Formula & Space group & Method & Result \\
\hline
CsK3Ag2P2 & Pm & r2SCAN meta-GGA & r2SCAN gap without the coupling 1.37 eV \\
Ca2Pt4Al3Si & P-4m2 & r2SCAN meta-GGA & bulk modulus 124 GPa \\
tetragonal NbPd4Au3 & I4/mmm, No. 139 & r2SCAN meta-GGA & mean Bader charge (Nb) 1.58 e; mean Bader charge (Pd) -0.18 e; mean Bader charge (Au) -0.29 e \\
orthorhombic Ba4ZnSi3 & Pmm2, No. 25 & r2SCAN meta-GGA & interband ε2 (3 eV) 11; interband ε2 (5 eV) 5.6 \\
LaNiIn2 & Cmcm & r2SCAN meta-GGA & resistivity times mean free path along worst axis 22.6 ×10⁻¹⁶ Ω m² \\
pyrochlore-type scandium disilicate & - & r2SCAN meta-GGA & distance to the next valence band 0.00 eV \\
CaCoTa2N4 & Cmcm & r2SCAN meta-GGA & states at the Fermi level per eV per atom of its element (Ca 3d) 0.015; states at the Fermi level per eV per atom of its element (Co 3d) 0.18; states at the Fermi level per eV per atom of its element (Ta 5d) 0.066; states at the Fermi level per eV per atom of its element (N 2p) 0.024 \\
orthorhombic SrPdP2O7 & Imma, No. 74 & r2SCAN meta-GGA & electron mass (along a) 3.3 m_e; electron mass (along c) 4.3 m_e \\